Calculated properties

crystal; symmetry; case; lab value; method; modulus of rigidity [GPa]; E [GPa]
ReCoP; Pnma; non-spin-polarized; -; r²SCAN; 109; 292
BaTa2O6 (barium metatantalate); P-31m; -; -; r²SCAN; 39; 103
hexagonal vanadium diboride; -; -; Young's modulus 510 GPa; r²SCAN; 256; 597
Ti2CO2; P-3m1; -; -; r²SCAN+rVV10; 69; 170
BaLaMn2O6; P4/mmm; -; -; r²SCAN; 107; 268
B2 CoBe; -; non-spin-polarized; -; r²SCAN; 131; 326
GdIr2Si2; I4/mmm; -; -; r²SCAN; 116.5; 289
Ca2BiVO6; Cmc21; -; -; r²SCAN; 31.6; 82
FeB-type hafnium monosilicide; Pnma; -; -; r²SCAN; 104; 255
Cu2B2CS2; I4/m; non-spin-polarized; -; GGA-PBE; 16; 44
BiCuF6; R-3; -; -; r²SCAN; 23; 64
NiHg2; P4/mmm; -; -; r²SCAN; 33; 88
Na3Ru2P2; I4/mmm; -; -; r²SCAN; 26; 61
Ta2OsB2; P4/mbm; -; -; r²SCAN; 199; 494
BaPd2As2; P4/mmm; -; -; r²SCAN; 29; 76
ScNi3B; Pm-3m; -; -; r²SCAN; 38; 107
GdIr2B2; I4/mmm; -; -; r²SCAN; 110.8; 265
Tl4PbTe3; R-3m; -; -; r²SCAN+rVV10; 15; 38
ScWB3; Cmcm; -; -; r²SCAN; 234; 541
Cu3Co4O12; Im-3; non-spin-polarized; -; GGA-PBE; 97; 251
V2N; Pnnm; -; -; GGA-PBE; 151.1; 379
LiNiH3; Pm-3m; -; -; GGA-PBE; 58; 144
Si4BiAs3; P-3m1; -; -; r²SCAN+rVV10; 22; 55
DyMg4; P21/m; non-spin-polarized; -; GGA-PBE; 18; 47